DFT results

## gaseous TeF6, name: tellurium hexafluoride
ωB97M-V//ωB97X-D3(BJ) results
F 2p share of the extra electron's orbital in the relaxed anion: 57 %
Te 5s share of the extra electron's orbital in the relaxed anion: 39 %
root-mean-square radius of the extra electron's orbital in the relaxed anion: 1.9 Å